crystal & space group & functional & energy of mixing from TiV3C2P2 and TiV3C2As2 in the P3m1 structure [meV/atom] \\
\hline
V$_6$Ti$_2$C$_4$As$_3$P & Cm & r2SCAN & 5.676 \\